Calculated properties

HgS (I4/mmm) by PET-OMAD-S (machine-learned potential) (remark: doubtful: it includes the strain energy of another functional's geometry) => total energy with respect to the Cmcm structure -89.89 meV/atom
α-cristobalite SiO2 (P41212) by AM05 => total energy with respect to the Cmcm structure -29.69 meV/atom
B1 PbSe, R3m symmetry prior to optimization by MACE-MPA-0 (machine-learned potential) (remark: doubtful: it includes the strain energy of another functional's geometry) => total energy with respect to the Cmcm structure -58.26 meV/atom
NaV2O5 (Pmmn), orthorhombic Pmmn starting cell by PBE (remark: doubtful: it includes the strain energy of another functional's geometry) => total energy with respect to the Cmcm structure -19.37 meV/atom
cubic CaTiO3, initial space group Cmmm by SevenNet-l3i5 (machine-learned potential) => total energy with respect to the Cmcm structure 51.94 meV/atom
InI (F-43m) by PBEsol => total energy with respect to the Cmcm structure 207.8 meV/atom
SrZrO3 (Imma) by MACE-MPA-0 (machine-learned potential) => total energy with respect to the Cmcm structure -3.04 meV/atom
CdVO3 (Cmmm) by MACE-MPA-0 (machine-learned potential) => total energy with respect to the Cmcm structure 267.1 meV/atom